At the r2SCAN+rVV10 level, CaSn2P2 (space group No. 194) (remark: elastically unstable) shows a crystallographic density Dx of 3.93 g/cm^3.
At the r²SCAN level, Ba2Sr8Ir (space group No. 12) shows a crystallographic density Dx of 3.22 g/cm^3.